r²SCAN run on Y8NiZn2 [C2/m] finished: incompressibility = 52 GPa